At the r2SCAN level, Mg3Pd2Bi (space group P4/mmm) shows a magnetization M of 0.00 μ_B/atom.